Simulation summary

orthorhombic LaBiGeO5 [Pbca] by r2SCAN meta-GGA => average QTAIM charge of La 2.23 e, average QTAIM charge of Bi 1.95 e, average QTAIM charge of Ge 2.44 e, average QTAIM charge of O -1.32 e
tetragonal Zr4CuZn [P4/mmm] by r2SCAN meta-GGA => average QTAIM charge of Cu -1.29 e, average QTAIM charge of Zn -1.19 e
triclinic C5H12CuIN2S [P-1] by r2SCAN+rVV10 => average QTAIM charge of N -1.23 e, average QTAIM charge of H 0.08 e, average QTAIM charge of Cu 0.59 e, average QTAIM charge of C 0.29 e, average QTAIM charge of S 0.10 e, average QTAIM charge of I -0.63 e
BaPt2In2 [P4/nmm] by r2SCAN meta-GGA => average QTAIM charge of Ba 1.33 e, average QTAIM charge of Pt -1.20 e, average QTAIM charge of In 0.53 e
Rb2CdCr2O8·2H2O [P-1] by r2SCAN meta-GGA => average QTAIM charge of Rb 0.90 e, average QTAIM charge of Cd 1.44 e, average QTAIM charge of Cr 2.19 e, average QTAIM charge of O -1.01 e, average QTAIM charge of H 0.63 e
monoclinic Ca2Pd(PO4)2 [C2/m] by r2SCAN meta-GGA => average QTAIM charge of Ca 1.68 e, average QTAIM charge of Pd 0.99 e, average QTAIM charge of P 3.86 e, average QTAIM charge of O -1.51 e
rhombohedral Mn6VO12 [R-3] by r2SCAN+U => average QTAIM charge of Mn 1.88 e, average QTAIM charge of V 2.40 e, average QTAIM charge of O -1.14 e
orthorhombic Ti3Mn [Immm] by r2SCAN meta-GGA => average QTAIM charge of Ti 0.66 e, average QTAIM charge of Mn -1.99 e